Computed values

CuSrO2(0 0 1) slab [Cmcm], 8.0 Å thick film by WC → conduction band minimum below the vacuum level 3.14 eV
TiSiC2(11-20) slab [R3m], 4.8 Å thick film by DFT-PBE → conduction band minimum below the vacuum level 4.06 eV
BiSbSeTe2 [P2_1/m], 2D form, 2-layer stack by r2SCAN+D3(BJ) → conduction band minimum below the vacuum level 4.42 eV
Mo2Se3Te, 2D form by HSE06@PBE (remark: doubtful) → conduction band minimum below the vacuum level 3.30 eV
GaInPAs(11-20) slab [P3m1], 8.1 Å thick film by HSEsol → conduction band minimum below the vacuum level 3.60 eV
GaInS2 [P6_3mc], 2D form, 2-layer stack by HSE06@PBE (remark: doubtful) → conduction band minimum below the vacuum level 3.94 eV
wurtzite SiGe [P63mc], (10-10) surface, 3.4 Å film, hydrogen-capped by DFT-PBEsol → conduction band minimum below the vacuum level 3.12 eV
Tl2O, 2D form by DFT (LDA) → conduction band minimum below the vacuum level 4.10 eV
BiAgPCl [R3m], 2D form, 1L by r2SCAN+D3(BJ) (remark: doubtful) → conduction band minimum below the vacuum level 3.54 eV
wolframite-type TaScO4(0 0 1) slab [P2/c], 10.2 Å thick film by DFT-PBE → conduction band minimum below the vacuum level 3.33 eV
MoSSe, P_S in a sheet, 12.5% P-doped by DFT-PBE (remark: doubtful) → conduction band minimum below the vacuum level 5.48 eV
scheelite-type ReAgO4(0 0 1) slab, 11.3 Å thick film by SCAN → conduction band minimum below the vacuum level 5.16 eV
YLuSe2F2 [R-3m], (11-20) surface, 8.1 Å film by DFT-PBE → conduction band minimum below the vacuum level 3.01 eV
MoW4S10 [Cm], 2D form, 2-layer stack by vdW-DF2 (remark: doubtful) → conduction band minimum below the vacuum level 4.30 eV
NbVO5 [Cm], (010) surface, 9.2 Å film by r2SCAN+rVV10 → conduction band minimum below the vacuum level 4.95 eV
1T-HfSe2 [P-3m1], 2D form, 4-layer stack by PBE+D3(BJ) → conduction band minimum below the vacuum level 5.08 eV
thortveitite-type Y2Si2O7(1 1 0) slab, 10.8 Å thick film by DFT-r2SCAN → conduction band minimum below the vacuum level 1.66 eV
Ga3PAs2 [Imm2], (010) surface, 11.8 Å film by PBE+D3 → conduction band minimum below the vacuum level 3.95 eV
ZrO2, (100) surface slab, thickness ~8 Å, S replacing the outermost O atoms by HSE06@PBE → conduction band minimum below the vacuum level 4.65 eV
monoclinic HfO2(0 0 1) slab [P2_1/c], 5.2 Å thick film by HSE06@PBE → conduction band minimum below the vacuum level 2.25 eV; vs experimental value: HfO2 (phase not stated): electron affinity 2.7 eV
NaCl-type KH(1 1 0) slab, 11.9 Å thick film by vdW-DF-C09 → conduction band minimum below the vacuum level 0.41 eV
HgCdTe2(11-20) slab [R3m], 9.2 Å thick film by DFT-PBEsol → conduction band minimum below the vacuum level 4.14 eV
MoWSSe3 [Cm], 2D form, 1L by DFT (LDA) (remark: doubtful) → conduction band minimum below the vacuum level 4.21 eV
ZnWO4 [P2/c], (001) surface, 7.5 Å film by DFT-PBE → conduction band minimum below the vacuum level 4.77 eV
rhombohedral NbLiO3(11-20) slab [R3c], 10.4 Å thick film by vdW-DF2 → conduction band minimum below the vacuum level 3.96 eV; vs experimental value: NbLiO3 (R3c): electron affinity 1.5 eV
SiSn(1 0 0) slab [Ama2], slab thickness 8.4 Å, H-passivated by DFT-PBEsol → conduction band minimum below the vacuum level 3.62 eV
AgLaO2(11-20) slab [P6_3/mmc], 7.7 Å thick film by DFT-r2SCAN → conduction band minimum below the vacuum level 1.62 eV
GeSe, sheet by PW91 → conduction band minimum below the vacuum level 3.38 eV
Hg5SSe2Te2(11-20) slab [R3m], 6.8 Å thick film by DFT-PBE → conduction band minimum below the vacuum level 4.57 eV
zinc-blende InP [F-43m], (110) surface, 14.5 Å film by PBE+D4 → conduction band minimum below the vacuum level 4.21 eV; vs experimental value: electron affinity 4.38 eV (single crystal, (110) face, photoelectric threshold minus gap)
KYF4, (11-20) film, about 8 Å thick (on the ordered crystal's own axes), with Rb for the outermost K by DFT-PBE → conduction band minimum below the vacuum level 1.14 eV
Sb2Te3 [R-3m], 2D form, 3-layer stack by DFT-HSE06 → conduction band minimum below the vacuum level 4.30 eV